compound	symmetry	method	calculated energy band gap [eV]
BiGa2Ge4SbTe12	P1	r2SCAN+rVV10	0.61